rock-salt HK by GW (G₀W₀@r²SCAN) -> calculated min. direct gap 6.30 eV, QP weight at the VBM 0.77, Z_CBM 0.84
Ir₂MnZr (space group #123) by r²SCAN -> net spin moment 0.00 Bohr magnetons per atom
B₆MnO₁₂Ra₂ (space group #148) by r²SCAN+U -> volume per atom 12.2 Å³ per atom
CsRh(SeO4)2 (space group P-3) by r²SCAN -> average Bader volume of Cs 36.8 Å³, average Bader volume of Rh 11.6 Å³, average Bader volume of Se 8.6 Å³, average Bader volume of O 15.3 Å³